According to r2SCAN+rVV10, CuBiSe<sub>2</sub> (Pnma) (temperature: 300 K) has an intragranular κ<sub>lat</sub> along the a axis (grain size 100 nm) of 0.96 W/m-K, a lattice thermal conductivity κ<sub>L</sub> of an individual 100 nm crystallite along the b axis of 1.5 W/m-K and a lattice thermal conductivity along the c axis within a single 100 nm grain of 0.55 W/m-K. At the r2SCAN+SOC level, Ag<sub>3</sub>PSe<sub>4</sub> (I-42m) (remark: The undoped crystal's own electrons and holes change the coefficient by 10 μV/K or more up to 10¹⁸ per cm³ at 600 K and up to 10¹⁹ at 900 K, and the second set's often at heavier doping and lower temperature too. Those values, of which some even have their sign reversed, hang on the gap, and on giving electrons and holes the same relaxation time. r2SCAN usually makes a gap too narrow. HSE06 gives these bands a gap of 1.29 eV) shows an electrical conductivity per relaxation time σ/τ of the undoped material at 600 K of 0.016 ×10¹⁸ per Ω m s and an electrical conductivity per relaxation time σ/τ of the undoped material at 900 K of 0.22 ×10¹⁸ per Ω m s. According to r2SCAN+U, MnCuTeO<sub>6</sub> (P4<sub>2</sub>nm) has an atomic volume of 10.4 Å³ per atom. According to HSE06+SOC, conduction electrons in hexagonal Y<sub>2</sub>O<sub>2</sub>S has a Seebeck coefficient at 300 K and a carrier concentration of 1e+18 cm⁻³ of -500 uV/K, a Seebeck coefficient at 300 K and a carrier concentration of 1e+19 cm⁻³ of -304 uV/K, a Seebeck coefficient at 300 K and a carrier concentration of 1e+20 cm⁻³ of -129 uV/K and a Seebeck coefficient at 300 K and a carrier concentration of 1e+21 cm⁻³ of -41 uV/K. At the HSE06+SOC level, valence-band holes in InCdPS (R3m) shows a Seebeck coefficient at 300 K and a carrier concentration of 1e+18 cm⁻³ of 444 uV/K, a Seebeck coefficient at 300 K and a carrier concentration of 1e+19 cm⁻³ of 261 uV/K, a Seebeck coefficient at 300 K and a carrier concentration of 1e+20 cm⁻³ of 130 uV/K and a Seebeck coefficient at 300 K and a carrier concentration of 1e+21 cm⁻³ of 39 uV/K. At the r2SCAN+U level, Ba2WF8 (C2/m) (remark: has imaginary modes; without LO-TO splitting) shows an ω<sub>max</sub>(Γ) of 623 cm^-1. According to DFT-r2SCAN, Hf<sub>2</sub>AgTeO<sub>8</sub> (Cmmm) has a mean on-site interatomic force constant (IFC) for Ag of 198 N/m, a mean on-site interatomic force constant (IFC) for Hf of 327 N/m, a mean on-site interatomic force constant (IFC) for Te of 693 N/m and a mean on-site interatomic force constant (IFC) for O of 222 N/m. According to DFT-r2SCAN, K<sub>2</sub>Te<sub>2</sub>O<sub>5</sub> (P2<sub>1</sub>/c) has a K rms displacement from equilibrium along a, ⟨u_a²⟩^(1/2), at 298 K of 0.137 angstrom, an rms displacement of K along the b axis at 298 K of 0.134 angstrom, a u<sub>rms</sub> of K along c at 298 K of 0.128 angstrom, a Te rms displacement from equilibrium along a, ⟨u_a²⟩^(1/2), at 298 K of 0.104 angstrom, an rms displacement of Te along the b axis at 298 K of 0.104 angstrom and a u<sub>rms</sub> of Te along c at 298 K of 0.103 angstrom.